DFT results

CaYAgSn (space group F-43m) by r2SCAN meta-GGA -> electrons per atom (filled shells, Y 4d) 2.2, band centre from the Fermi level (filled shells, Y 4d) -2.37 eV, electrons per atom (filled shells, Ag 4d) 9.8, band centre from the Fermi level (filled shells, Ag 4d) -5.29 eV, electrons per atom (filled shells, Sn 5s) 1.5, band centre from the Fermi level (filled shells, Sn 5s) -7.86 eV
orthorhombic BaPd4P2 (space group Cmmm, orthorhombic) by r2SCAN meta-GGA -> absorption of a small sphere in water (400 to 700 nm) 20 μm²/μm³, absorption of a small sphere in water (700 to 1350 nm) 9.1 μm²/μm³
trigonal Hg3SnO2F6 (space group P-3m1, trigonal) by r2SCAN+rVV10 -> volume 17.4 Å³ per atom
rhombohedral LaAg4ZnAl2 (space group R-3m, rhombohedral) by r2SCAN meta-GGA -> absorption of a small sphere in water (400 to 700 nm) 21 μm²/μm³, absorption of a small sphere in water (700 to 1350 nm) 3.8 μm²/μm³
Zr(PO4)F (space group C2/c) by r2SCAN meta-GGA -> electrons per atom (filled shells, Zr 4d) 1.6, band centre from the valence band top (filled shells, Zr 4d) -3.97 eV, electrons per atom (filled shells, P 3p) 1.0, band centre from the valence band top (filled shells, P 3p) -4.81 eV, electrons per atom (filled shells, O 2p) 5.0, band centre from the valence band top (filled shells, O 2p) -2.45 eV
Ra2NiPuO6 (space group Fm-3m) by r2SCAN+U -> effective density of valence states at 300 K 7.1e+19 per cm³, distance to the next valence band of its spin 0.93 eV, distance to the valence top of the other spin 1.25 eV
KMnICl2 (space group P21/m) by r2SCAN+U+rVV10 shifted to the HSE06 gap -> refractive index at 589 nm (nearly perpendicular to the ab plane) 1.76, refractive index at 589 nm (at 3° from b) 1.77, refractive index at 589 nm (at 4° from a) 1.83
orthorhombic Sr5PdAg2 (space group Pbam, orthorhombic) by r2SCAN meta-GGA -> formation energy -0.30 eV per atom